Nd2MgGeO6 [P21/c] was studied in hybrid DFT (HSE06) (remark: without LO-TO splitting), where its highest optical phonon frequency at Γ equals 712 1/cm. Within hybrid DFT (HSE06), RbGaGe₄Se₁₀ [I4̄, #82] is found to have a calculated direct band gap of 2.91 eV and a calculated band gap in the presence of spin-orbit coupling of 2.72 eV. Bi₃Sb [R3̄m, #166] was studied in r²SCAN+D4, where its average surface energy γ_avg of the Wulff particle equals 0.34 J/m², its area fraction of the dominant facet family in the Wulff shape equals 58 %, its flatness of the Wulff polyhedron equals 1.47, its Wulff shape elongation equals 1, its sphericity Ψ of the equilibrium particle shape equals 0.86 and its formation energy at a particle size of 5 nm equals 0.104 eV per atom. Within r²SCAN+U, Fe₁₁Ti(PO₄)₈ [P1̄, #2] is found to have a magnetic moment of 0.0 μB per atom. Within hybrid DFT (HSE06), BaPbAl₄O₂(BO₃)₄ [R3̄, #148] is found to have a calculated E_gap of 6.0 eV. Zr₆Au₃C₄ [R3̄m, #166] was studied in DFT (r2SCAN), where its D_calc equals 9.45 g/cc, its E_coh equals 6.61 eV per atom and its density of states at the Fermi level equals 0.37 per eV per atom. an Y₅Ni₁₀Al₂(010) slab [Cm, #8] (treated as non-magnetic) was studied in DFT (r2SCAN), where its E_surf equals 1.7 J/m². Within r²SCAN+rVV10, Mg₄Sc₅In₃S₁₆ [R3̄m, #166] is found to have a ΔHf of -1.7 eV per atom. Within DFT (r2SCAN), LiMg₄RhF₁₂ [I4₁md, #109] is found to have a shear modulus of 44 GPa and a modulus of elasticity in tension of 114 GPa. palladium(II) selenide [P4₂/m, #84] was studied in r²SCAN+rVV10, where its D_calc equals 7.78 g/cc, its decomposition energy (negative if stable) equals -15 meV per atom, its E_coh equals 3.95 eV per atom and its density of states at the Fermi level equals 0.05 per eV per atom. In the lab, it shows a density of 7.8 g/cm³. Ca4Th3Sn2As8 [R-3m] was studied in r²SCAN+rVV10, where its volume per atom equals 27 Å³/atom. orthorhombic Pr₂SiO₄Te was studied in DFT (r2SCAN), where its bulk elastic modulus equals 114 GPa. Within DFT (r2SCAN), half-Heusler MgCuBi is found to have a magnetic moment of 0.0 μB per atom. Ge₅SbTe₇ [Cm, #8] was studied in r²SCAN+rVV10, where its magnetic moment equals 0.0 μB per atom. Within hybrid DFT (HSE06), NdTiO3Cl [C2/m] is found to have a volume per atom of 16 Å³/atom. Be4AlC2N [P3m1] was studied in r²SCAN+rVV10, where its volume per atom equals 8 Å³/atom. A neutral O monovacancy in garnet Y₃Fe₃Sc₂O₁₂ was studied in r²SCAN+U, where its vacancy-induced change in total magnetic moment equals 0.00 μ_B. Within DFT (r2SCAN), Al₅Zr₁₆N₁₂ [Pmma, #51] is found to have a magnetic moment of 0.0 μB per atom. Within DFT (r2SCAN), a Tm₂Rh₃Ge(213̄1) slab [R3̄m, #166] is found to have an E_surf of 1.8 J/m². Within DFT (r2SCAN), sinhalite (MgAlO(BO₃)) is found to have a magnetic moment of 0.0 μB per atom. BaGeN2 [Cmce] was studied in DFT (PBEsol), where its magnetic moment equals 0.0 μB per atom. Within DFT (r2SCAN), a La₂Ir₂O(100) slab [Fd3̄m, #227] is found to have an E_surf of 1.3 J/m². Within DFT (r2SCAN), HfSiAs [I4/mmm, #139] is found to have a ΔHf of -0.7 eV per atom. Within DFT (r2SCAN), Pb₁₆HTe₁₆ [I4mm, #107] (treated as non-magnetic) is found to have a volume per atom of 34 Å³/atom. Within r²SCAN+rVV10, Y₅Ge₄Se₁₄ [C2/m, #12] is found to have a bulk elastic modulus of 27 GPa. Y₃AuO₆ [C2/m, #12] was studied in DFT (r2SCAN), where its ΔHf equals -3.0 eV per atom. Ti₁₀N₁₃ [C2/m, #12] was studied in DFT (r2SCAN), where its bulk elastic modulus equals 226 GPa. MgCuZn [Imma] was studied in DFT (r2SCAN), where its ΔHf equals -0.2 eV per atom. Ca₅(PO₄)₃Br [P6₃/m, #176] was studied in hybrid DFT (HSE06), where its calculated direct band gap equals 6.10 eV, its calculated band gap in the presence of spin-orbit coupling equals 6.08 eV, its D_calc equals 3.33 g/cc and its decomposition energy (negative if stable) equals -12 meV per atom. In experiments on it, the density is 3.376 g/cm³ (apatite, X-ray density, from lattice parameters). NaCuSe [P6₃/mmc, #194] was studied in DFT (r2SCAN), where its optical dielectric constant calculated with r2SCAN equals 7.81. Within r²SCAN+rVV10, Rb₃Zr₂I₇ [C2/c, #15] is found to have a shear modulus of 9 GPa and a modulus of elasticity in tension of 23 GPa. Within DFT (r2SCAN), Hf₃Si₂C [Cmmm, #65] is found to have a calculated E_gap of 0.0 eV.